At the r2SCAN level, a neutral Rh-on-Ir antisite defect (RhIr) in orthorhombic IrRh3 (space group Pmmm) (supercell of 32 atoms) shows a N(E) within ~0.4 eV of EF of 1.209 states/eV per atom.

At the LDA level, the (110) surface of MgYPd2 (space group P4/mmm) (7.1 Å film) (remark: doubtful: it includes the strain energy of another functional's geometry) shows a specific surface energy of 1.33 J/m^2.

According to PBEsol, tetragonal SnGeSi4 (space group I-4m2) has a theoretical Eg (direct) of 0.180 eV.

According to vdW-DF2, a (10-10)-oriented trigonal In2GaAs2Sb surface (space group P-3m1) (6.8 Å thick film) (remark: doubtful: it includes the strain energy of another functional's geometry) has a specific surface energy of 0.03 J/m^2.

At the r2SCAN+SOC level, Pt2PdB (space group Cmcm) (remark: doubtful: it includes the strain energy of another functional's geometry) shows a formation energy per atom of -0.22 eV atom⁻¹.

At the optB88-vdW level, a free-standing 2D crystal of rhombohedral LaH2I (space group R-3m) (1L) shows a harmonic mean of the directional hole effective masses of 0.409 m_e.

According to PBEsol, a neutral Cu vacancy (14-fold site) in MgCu5Ga2 (space group P4/mmm) (32-atom cell, from the pure elements) has a defect formation energy of 0.37 eV.

At the r2SCAN+rVV10 level, a (110)-oriented tetragonal Mg2Rh surface (space group I4/mmm) (4.5 Å thick film) shows a N(E) within ~0.2 eV of EF of 0.679 states/eV per atom.